MACE-MPA-0+D3(BJ) (machine-learned potential) run on trigonal HgO (P3221, #154), under biaxial strain of +0.75% in the (0001) plane finished: energy difference ΔE with respect to the unstrained lattice = 0.362 meV atom⁻¹, direction-averaged in-plane stress σip (positive for tension) = 0.454 GPa
AM05 run on orthorhombic SrHfO3 (Imma, #74), +0.5% uniaxial deformation along [100] finished: energy difference ΔE with respect to the unstrained lattice = 0.261 meV atom⁻¹, tension-positive uniaxial stress = 1.233 GPa
PET-OMat-S (machine-learned potential) run on orthorhombic PdNiGe2 (Pmn21, #31), [100], [001] shear strain component = +3.6% finished: energy difference ΔE with respect to the unstrained lattice = 3.479 meV atom⁻¹, shear stress τ = 2.022 GPa
MACE-MPA-0 (machine-learned potential) run on tetragonal MnAuAl4 (I422, #97), +0.75% uniaxial deformation along [001] finished: energy difference ΔE with respect to the unstrained lattice = 0.414 meV atom⁻¹, tension-positive uniaxial stress = 1.084 GPa
PBE run on InGaSSe, 2D sheet, uniaxially strained in-plane by +4.8%, normal to a shortest lattice vector, remaining dimensions unchanged finished: energy difference ΔE with respect to the unstrained lattice = 11.34 meV atom⁻¹, σ2D (uniaxial, tensile positive) = 2.462 N/m
PBEsol run on orthorhombic BaPbZr2O6 (Amm2, #38), under biaxial strain of +4.5% in the (001) plane finished: energy difference ΔE with respect to the unstrained lattice = 47.97 meV atom⁻¹, direction-averaged in-plane stress σip (positive for tension) = 11.24 GPa
Tersoff (force field) run on GeSi3 (Cm), +2% uniaxial strain along [001] finished: energy difference ΔE with respect to the unstrained lattice = 2.480 meV atom⁻¹, tension-positive uniaxial stress = 1.755 GPa
MACE-MPA-0+D3(BJ) (machine-learned potential) run on alpha-cristobalite SiO2 (P41212, #92), [110], [001] shear strain component = +2.25% finished: energy difference ΔE with respect to the unstrained lattice = 1.525 meV atom⁻¹, shear stress τ = 1.551 GPa
PET-OMAD-S (machine-learned potential) run on trigonal SnSi7C8 (P3m1, #156), under biaxial strain of -0.8% in the (0001) plane finished: energy difference ΔE with respect to the unstrained lattice = 2.306 meV atom⁻¹, direction-averaged in-plane stress σip (positive for tension) = -4.185 GPa
PET-OMat-S (machine-learned potential) run on VCl3, 2D sheet, in-plane εxx = εyy = +1.5% finished: energy difference ΔE with respect to the unstrained lattice = 1.970 meV atom⁻¹, mean in-plane 2D stress (positive = tensile) = 0.529 N/m
SevenNet-l3i5 (machine-learned potential) run on rhombohedral La2CoNiSe6 (R-3, #148), [1-100], [0001] shear strain component = +1.5% finished: energy difference ΔE with respect to the unstrained lattice = 0.206 meV atom⁻¹, shear stress τ = 0.205 GPa
GFN1-xTB (tight binding) run on rhombohedral InGa4N5 (R3m, #160), biaxially strained by +3% in the (0001) plane, cell otherwise fixed finished: energy difference ΔE with respect to the unstrained lattice = 15.87 meV atom⁻¹, direction-averaged in-plane stress σip (positive for tension) = 5.774 GPa